DFT results

SnAlCu6 (space group P-6m2) by SevenNet-l3i5 (machine-learned potential) → G_VRH 28.25 GPa, Young's modulus (Voigt–Reuss–Hill average) 78.63 GPa, elastic stiffness coefficient c11 155.6 GPa, elastic stiffness coefficient c12 104.0 GPa, elastic stiffness coefficient c13 100.4 GPa, elastic stiffness coefficient c33 168.0 GPa
Nb2CuCS2 (space group P3m1) by SevenNet-0 (machine-learned potential) → G_VRH 44.27 GPa, Young's modulus (Voigt–Reuss–Hill average) 121.0 GPa, elastic stiffness coefficient c11 204.8 GPa, elastic stiffness coefficient c12 98.92 GPa, elastic stiffness coefficient c13 128.1 GPa, elastic stiffness coefficient c33 256.0 GPa
FeNi6Cu (space group P4/mmm) by PET-OMat-S (machine-learned potential) → G_VRH 89.24 GPa, Young's modulus (Voigt–Reuss–Hill average) 230.9 GPa, elastic stiffness coefficient c11 256.5 GPa, elastic stiffness coefficient c12 150.9 GPa, elastic stiffness coefficient c13 152.7 GPa, elastic stiffness coefficient c33 255.1 GPa
Ir3Al3Ti2 (space group R-3m) by PET-OMat-S (machine-learned potential) → G_VRH 100.5 GPa, Young's modulus (Voigt–Reuss–Hill average) 251.6 GPa, elastic stiffness coefficient c11 331.0 GPa, elastic stiffness coefficient c12 91.28 GPa, elastic stiffness coefficient c13 89.07 GPa, elastic stiffness coefficient c33 320.8 GPa